DFT results

amorphous HfO₂ with 6.7 × 10¹⁴ OH groups/cm², reaction O-ZrCl3* + H2O → O-ZrCl2(OH)* + HCl (co-reactant's ligand exchange; following O-H* + ZrCl4 → O-ZrCl3* + HCl; the grafted Zr is bonded to one O and one OH of the surface), cell area 1.19 nm²
functional: r²SCAN+rVV10
remark: includes a rearrangement of the surface; one patch of a glass that a learned potential made
zero-point correction to the adsorption energy before reaction: 0.12 eV

(101) face of α-cristobalite (SiO₂) bearing 4.9 single silanols (≡Si–OH) per square nanometre, reaction O-H* + Mg(EtCp)2 → O-Mg(EtCp)* + EtCpH (first ligand exchange), cell area 1.63 nm²
functional: r²SCAN+rVV10
remark: a ligand has slipped in that state
zero-point correction to the adsorption energy before reaction: -0.01 eV